DFT results

| formula | symmetry | case | theory | result | lab value |
|---|---|---|---|---|---|
| ordered Hf0.5Ti0.5O2 | #31 | under uniaxial strain of +1.5% in the [010] direction | PBEsol | lattice constant a 3.888 Å; lattice constant b 6.301 Å; lattice constant c 9.091 Å; density 4.330 g/cm³; mean distance to the nearest neighbour 1.885 Å; shortest distance from Hf to its first shell of neighbours 1.951 Å | unstrained Hf0.5Ti0.5O2 (Pbcn): density = 7.21 g/cm³ |
| WMoIrAg | #25 | under uniaxial strain of -1.6% in the [100] direction | LDA | lattice constant a 2.694 Å; lattice constant b 4.461 Å; lattice constant c 4.913 Å; density 16.31 g/cm³; mean distance to the nearest neighbour 2.694 Å; shortest distance from Mo to its first shell of neighbours 2.694 Å | - |
| SnSSe | #164 | +1.5% (0001) biaxial strain | PBE+D3(BJ) | lattice constant a 3.811 Å; lattice constant c 11.62 Å; density 5.221 g/cm³; mean distance to the nearest neighbour 2.658 Å; shortest distance from S to its first shell of neighbours 2.627 Å; longest distance from S to its first shell of neighbours 2.627 Å | unstrained SnSSe (CdI2 type (C6), P-3m1): a = 3.716 Å |
| Ga3B3N4P2 | #156 | - | rev-vdW-DF2 | lattice constant a 2.821 Å; lattice constant c 20.80 Å; density 4.163 g/cm³; mean distance to the nearest neighbour 1.880 Å | - |
| ordered Ga0.125Al0.875As | #12 | under uniaxial strain of -2.25% in the [100] direction | PBEsol | lattice constant a 11.63 Å; lattice constant b 7.566 Å; lattice constant c 6.542 Å; density 4.949 g/cm³; mean distance to the nearest neighbour 2.613 Å; shortest distance from Al to its first shell of neighbours 2.605 Å | - |
| BaSrZr2O6 | #225 | - | PBEsol | lattice constant a 8.317 Å; density 5.812 g/cm³; mean distance to the nearest neighbour 2.251 Å | - |
| AlCu | #187 | - | PBE | lattice constant a 2.797 Å; lattice constant c 4.062 Å; density 5.461 g/cm³; mean distance to the nearest neighbour 2.595 Å; shortest distance from Al to its first shell of neighbours 2.595 Å; longest distance from Al to its first shell of neighbours 2.797 Å | AlCu (η, C2/m): density = 5.31 g/cm³ |
| TiAuPdSn | #216 | pressurized to 15 GPa | PBEsol | lattice constant a 6.319 Å; density 12.37 g/cm³; mean distance to the nearest neighbour 2.736 Å; mean distance from the Au site to its 8 nearest neighbours 2.736 Å | - |